{"compound": "hexagonal GaInO3", "space_group": "P63/mmc, No. 194", "system": "Pb substituting for In (Pb_In), Pb doping level: 25%", "method": "r²SCAN", "cell length a [Å]": 3.353, "c-axis lattice parameter [Å]": 12.19, "mean dopant–neighbour distance over the 6 closest atoms [Å]": 2.314, "ΔV_atom/V_atom [%]": 3.181}
{"compound": "ordered CdTe0.5Se0.5", "space_group": "P-4m2, No. 115", "method": "bond-order (force field)", "largest normal-mode wavenumber at the simulation cell's Brillouin-zone center [cm-1]": 218.4, "CdSe–CdTe mixing energy (F-43m endmembers as reference) [meV per atom]": 8.488}
{"compound": "Fe2Cs2TeI7", "space_group": "P1, No. 1", "system": "far configuration", "method": "r²SCAN", "remark": "not the ground state", "computed widest DOS gap near the Fermi level EF [eV]": 0.381, "computed occupied-unoccupied gap [eV]": 0.381}
{"compound": "Pd5Au4Bi", "space_group": "P4/mmm", "system": "(110) surface, 4.7 Å film", "method": "r²SCAN", "surface energy σ [J/m2]": 0.97}
{"compound": "Mg2ZnCdS4", "space_group": "Cm", "method": "GGA-PBEsol", "S-wave velocity of the polycrystalline material [km/s]": 2.493, "Debye characteristic temperature from elastic data [K]": 297.0}
{"compound": "ordered Sn0.5Si1.5GeC (1 1 0)", "space_group": "Fmm2, No. 42", "system": "4.9-Å-thick slab", "method": "GGA-PBEsol", "E_vac − E_CBM [eV]": 4.05}
{"compound": "β-WP2", "system": "Na substituting for W (Na_W), sublattice concentration 1/12", "method": "HSE", "substitution energy E_sub [eV]": 3.42}
{"compound": "PtSnS3Se", "space_group": "Cm, No. 8", "system": "2D form, 1-layer slab", "method": "LDA", "remark": "doubtful", "ionisation energy [eV]": 6.32}
{"compound": "Mg2Si (3 1 1)", "space_group": "Fm-3m, No. 225", "system": "22.9-Å-thick slab", "method": "rSCAN", "remark": "doubtful: it includes the strain energy of another functional's geometry", "surface energy σ [J/m2]": 1.28}
{"compound": "InFeF3", "space_group": "Pm-3m", "system": "Cr substituting for Fe, 1 in 7", "method": "HSE", "total magnetization of the cell [Bohr magnetons]": 27.7, "maximum atom-resolved spin moment [Bohr magnetons]": 3.627}
{"compound": "ordered Ge0.7Si0.3", "space_group": "I-4m2, No. 119", "system": "Sb substituting for Ge (Sb_Ge) (site 3 of 4), sublattice concentration 1/21", "method": "r²SCAN", "substitution energy E_sub [eV]": 1.15}
{"compound": "L12 GaFe3", "system": "Ag substituting for Fe (Ag_Fe), sublattice concentration 1/24", "method": "r²SCAN", "density of states within about 0.4 eV of the Fermi energy [states/eV per atom]": 0.476, "near-EF spin polarization [%]": -41.67, "total magnetization of the cell [Bohr magnetons]": 56.81, "maximum atom-resolved spin moment [Bohr magnetons]": 2.687}